Compound  Symmetry  Functional  Energy of formation [eV per atom]  expt.
cubic Ba2CaLaSb3  P213  r2SCAN+rVV10  -1.32  -
trigonal Na3C  P-3  r2SCAN+rVV10  0.01  -
orthorhombic LiMgGe  Pmmn  DFT-PBEsol  -0.33  -
hexagonal Ba2AgAuP2  P-6m2  r2SCAN+rVV10  -0.96  -
triclinic Mo3O9·H2O  P1  DFT-r2SCAN  -1.86  -
orthorhombic La3Sb2Te  Immm  r2SCAN+rVV10  -1.67  -
LiZnVO4  Cmcm  DFT-r2SCAN  -2.30  -
tetragonal LaDyOSe2  P4/nmm  DFT-r2SCAN  -2.76  -
CsTlI2  P4/mmm  r2SCAN+rVV10  -1.24  -
orthorhombic YFeCo  Imma  DFT-r2SCAN  -0.07  -
cubic PaH2  Fm-3m  DFT-r2SCAN  -0.30  -
CsAsO2  C2/m  r2SCAN+rVV10  -1.62  -
orthorhombic silver monobromide  Cmmm  DFT-r2SCAN  -0.42  AgBr (bromargyrite, Fm-3m): formation enthalpy -100.4 kJ/mol, or -0.5203 eV/atom (298 K)
Mg2H2Se  P-3m1  DFT-HSE06  -0.58  -
orthorhombic YRu2SiC  Cmcm  DFT-r2SCAN  -0.70  -
orthorhombic CsCa(N3)Cl2  Pnma  DFT-r2SCAN  -1.34  -
tetragonal LiAu8  I4/mmm  DFT-r2SCAN  -0.17  -
r-BN  R3m  DFT-r2SCAN  -1.38  formation enthalpy -247.6 kJ/mol (r-BN (rhombohedral), 298 K, derived from measured w-BN to r-BN transformation enthalpy, transformation enthalpy calorimetry)
tetragonal Ca3Cd3H2  P4mm  DFT-r2SCAN  -0.44  -
trigonal PdHfS4  P-3m1  optB86b-vdW  -0.94  -
tetragonal YRhH  P4/mmm  DFT-r2SCAN  -0.75  -
monoclinic PbGe2O5  C2/c  DFT-r2SCAN  -1.65  -
rhombohedral CsInO2  R-3m  r2SCAN+rVV10  -1.72  -
orthorhombic TlAsS4  Pnc2  rev-vdW-DF2  -0.09  -
orthorhombic Li4TiS3Br2  Imm2  r2SCAN+rVV10  -1.60  -
orthorhombic LiBe2(BO3)F2  Ccc2  DFT-r2SCAN  -3.01  -
K2HfSe3  C2/m  r2SCAN+rVV10  -1.57  -
rock-salt copper monochloride  -  DFT-r2SCAN  -0.41  CuCl (F-43m): formation enthalpy -137.2 kJ/mol, or -0.711 eV/atom
monoclinic BiCdSe2I  C2/m  r2SCAN+rVV10  -0.58  -
rhombohedral AcAl3S6  R3  DFT-r2SCAN  -1.57  -
rhombohedral PbThI6  R3  rev-vdW-DF2  -0.99  -
monoclinic BiTeIO6  P21  r2SCAN+rVV10  -0.90  -